Crystal	Case	Functional	Remark	Result
the reaction SiF(CH3)2* → Si(CH3)2* + F* on Ru(0001)	-	r2SCAN+rVV10//rev-vdW-DF2	the same calculation in rev-vdW-DF2 missed its lab check	activation energy (E$_a$) relative to the adsorbed reactant state 0.89 eV
dissociation step *CCHCH$_2$CCCHCHC → *CHCCCH$_2$CHC + *CHC on the (211) facet of Rh	-	RPBE//rev-vdW-DF2	-	activation energy (E$_a$) relative to the adsorbed reactant state 1.11 eV
the reaction CHNH2* → NH2* + CH* on Hf/N-terminated HfN(100)	-	RPBE//rev-vdW-DF2	the program warned about an electronic state	activation energy (E$_a$) relative to the adsorbed reactant state 0.97 eV
the reaction CCCCC* → CCC* + C2* on Ir(211)	-	RPBE//rev-vdW-DF2	-	activation energy (E$_a$) relative to the adsorbed reactant state 1.45 eV
decomposition of adsorbed Mo(CO)6 to adsorbed Mo(CO)5 and adsorbed CO on Mo(110) with 11.4 preadsorbed O atoms per nm²	cell cross-section 1.75 nm^2	RPBE//rev-vdW-DF2	the layer rearranges into a higher form than its reference, and a lower one may exist; the layer has a lower arrangement that the search missed; the reactant is unbound in this method, so this means little	activation energy (E$_a$) relative to the adsorbed reactant state 0.55 eV
reaction SiCH3* → CH3* + Si* on Si-terminated IrSi(011) (axes b < a < c)	-	r2SCAN+rVV10//rev-vdW-DF2	the same calculation in rev-vdW-DF2 missed its lab check	activation energy (E$_a$) relative to the adsorbed reactant state 1.31 eV
reaction Mo(N(CH3)2)2* → Mo(CH3NCH2)(N(CH3)2)* + H* on Si-terminated hexagonal MoSi2(10-11)	-	rev-vdW-DF2	this method missed its lab check; the barrier may be too low, as DFT didn't follow the whole path	activation energy (E$_a$) relative to the adsorbed reactant state 0.88 eV
Rh(C$_2$H$_5$)(CO)$_2$(ads) → Rh(CO)$_2$(ads) + C$_2$H$_5$(ads) on mixed-terminated (Al/Rh) RhAl(110)	-	RPBE//rev-vdW-DF2	-	activation energy (E$_a$) relative to the adsorbed reactant state 0.65 eV
loss of one Cl atom from adsorbed CH$_3$Cl to the W(110) surface, leaving CH$_3$* and Cl*	-	optB88-vdW//rev-vdW-DF2	the same calculation in rev-vdW-DF2 missed its lab check; a structure isn't fully relaxed	activation energy (E$_a$) relative to the adsorbed reactant state 0.34 eV; E$_{TS}$ relative to the gas-phase reactant -0.33 eV
the reaction cyclo[CH2CH2CH2CH2CH2]* → cyclo[CH2CH2CH2CH2CH]* + H* on Co(0001)	-	optB88-vdW//rev-vdW-DF2	the same calculation in rev-vdW-DF2 missed its lab check	activation energy (E$_a$) relative to the adsorbed reactant state 0.92 eV; E$_{TS}$ relative to the gas-phase reactant 0.32 eV
CCHCCHC* → CCHC* + CHC* on TiSi(210) (Si-term., b < c < a)	-	optB88-vdW//rev-vdW-DF2	the same calculation in rev-vdW-DF2 missed its lab check; the barrier may be too low, as DFT didn't follow the whole path	activation energy (E$_a$) relative to the adsorbed reactant state 1.28 eV
MoO(OH)Cl$_2$* dissociation to MoO(OH)Cl* and Cl* on the Mo/N termination of β-Mo$_2$N(001)	-	rev-vdW-DF2	this method missed its lab check	activation energy (E$_a$) relative to the adsorbed reactant state 0.55 eV
the reaction Ti(C2H5)Br3* → TiBr3* + C2H5* on Al-terminated γ-TiAl(110)	-	r2SCAN+rVV10//rev-vdW-DF2	the same calculation in rev-vdW-DF2 missed its lab check; the slab's lower magnetic state isn't used	activation energy (E$_a$) relative to the adsorbed reactant state 0.74 eV
reaction Si2H6* → 2 SiH3* on Si-terminated C54-TiSi2(111) precovered with 4.4 CH3CH(CH3)O per nm²	in-plane cell area 1.36 nm²	RPBE//rev-vdW-DF2	the surface itself rearranges; the layer rearranges into a lower form than its reference; an adsorbed state may be short-lived; the layer has a lower arrangement that the search missed; counts from the reactant's rearranged layer; the top may be too high, as its layer is in a higher form than the reactant's; the search may have missed a lower arrangement of the layer; only an estimate, as no saddle converged; the reactant is unbound in this method, so this means little	activation energy (E$_a$) relative to the adsorbed reactant state 2.20 eV
the reaction Ti(CH3CH(CH3)O)* → Ti(CH3C(CH3)O)* + H* on N/Ti-terminated TiN(100)	-	optB88-vdW//rev-vdW-DF2	the same calculation in rev-vdW-DF2 missed its lab check; the barrier may be too low, as DFT didn't follow the whole path; the top lies below the separated reactants or products	activation energy (E$_a$) relative to the adsorbed reactant state 0.76 eV
the reaction SiICH3* → SiCH3* + I* on Si-terminated Mo3Si(110)	-	optB88-vdW//rev-vdW-DF2	the same calculation in rev-vdW-DF2 missed its lab check	activation energy (E$_a$) relative to the adsorbed reactant state 0.08 eV
the reaction CHCCHCC* → CHCC* + CHC* on Al/Ir-terminated IrAl(110)	-	optB88-vdW//rev-vdW-DF2	the same calculation in rev-vdW-DF2 missed its lab check	activation energy (E$_a$) relative to the adsorbed reactant state 2.13 eV
surface dissociation step CCCC(ad) → 2 C2(ad) on CoAl(110), Al/Co termination	-	r2SCAN+rVV10//rev-vdW-DF2	the same calculation in rev-vdW-DF2 missed its lab check; the energy of spin polarization is rev-vdW-DF2's; the slab's lower magnetic state isn't used	activation energy (E$_a$) relative to the adsorbed reactant state 1.90 eV
the reaction SiH2N(CH3)2* → SiHN(CH3)2* + H* on Ni/Si-terminated NiSi(111)	-	optB88-vdW//rev-vdW-DF2	the same calculation in rev-vdW-DF2 missed its lab check; the surface itself rearranges	activation energy (E$_a$) relative to the adsorbed reactant state 0.77 eV
loss of one F atom from adsorbed CH$_3$F to the Cu(111) surface, leaving CH$_3$* and F*	-	r2SCAN+rVV10//rev-vdW-DF2	the same calculation in rev-vdW-DF2 missed its lab check	activation energy (E$_a$) relative to the adsorbed reactant state 1.15 eV; E$_{TS}$ relative to the gas-phase reactant 0.88 eV
reaction AlH(Cp)* → AlH* + (Cp)* on Al-terminated RuAl(100)	-	RPBE//rev-vdW-DF2	DFT didn't follow the whole path	activation energy (E$_a$) relative to the adsorbed reactant state 0.45 eV
reaction SiF* → F* + Si* on Si/Ti-terminated Ti5Si3(0001)	-	RPBE//rev-vdW-DF2	its magnetic state may differ from rev-vdW-DF2's; the program warned about an electronic state	activation energy (E$_a$) relative to the adsorbed reactant state 0.28 eV
elementary step CH$_2$CHNH$_2$* + * → CHCHNH$_2$* + H* on NiSi$_2$(111) with Si termination	-	optB88-vdW//rev-vdW-DF2	the same calculation in rev-vdW-DF2 missed its lab check	activation energy (E$_a$) relative to the adsorbed reactant state 1.31 eV; E$_{TS}$ relative to the gas-phase reactant 0.22 eV